Calculated properties

LiBeSi2P in P3m1, temperature: 300, carriers: holes, doping: 19
functional: AMSET in r2SCAN
Seebeck coefficient calculated with AMSET at 300 K and a hole concentration of 10¹⁹ cm⁻³: 272 μV K⁻¹

monoclinic PdGeS3 in C2/m, monoclinic, temperature: 300, bands: hse06, carriers: holes, doping: 19
functional: AMSET (r2SCAN's bands fitted to HSE06's, with spin-orbit coupling)
Seebeck coefficient calculated with AMSET at 300 K and a hole concentration of 10¹⁹ cm⁻³: 488 μV K⁻¹